Computed values

Formula; Space group; Case; Theory; Remark; Defect formation energy [eV]
trigonal ZrPtSe2Te2; P-3m1; point defect V_Te⁰, 24-site supercell, all Δμ = 0 relative to the elemental phases; rVV10; -; 1.39
Sr2Cu3Se2O2; I4/mmm; neutral Se vacancy, 36-atom cell, from the pure elements; MACE-MPA-0 (machine-learned potential); -; 2.61
cubic Ca3Ru4Ga4; I-43m; point defect Ca_Ru⁰, 33-site supercell, all Δμ = 0 relative to the elemental phases; HSE06; doubtful: it includes the strain energy of another functional's geometry; 1.55
Ca3Mg2Cu2P4; P-3m1; neutral Cu-on-P antisite (7-fold site), 33-atom cell, from the pure elements; HSE06; doubtful: it includes the strain energy of another functional's geometry; 4.43
orthorhombic ordered Si0.5Ge0.2Sn0.3; Imm2; point defect V_Ge⁰ (next to 4 Si), 30-site supercell, all Δμ = 0 relative to the elemental phases; SevenNet-l3i5 (machine-learned potential); -; 2.55
Ti2N2O; P1; neutral O vacancy (site 1 of 3), 30-atom cell, from the pure elements; LDA; doubtful: it includes the strain energy of another functional's geometry; 4.77
tetragonal Hf2RhNiCu2Al2; P-4m2; point defect Hf_Ni⁰, 32-site supercell, all Δμ = 0 relative to the elemental phases; r2SCAN; -; 3.56
monoclinic InB4Sb5; Cm; point defect V_B⁰ (site 2 of 2), 30-site supercell, all Δμ = 0 relative to the elemental phases; r2SCAN; -; 0.47